Calculated properties

1. Lu₃FeOs₅ [#166]: DFT (LDA) formation energy -0.31 eV atom⁻¹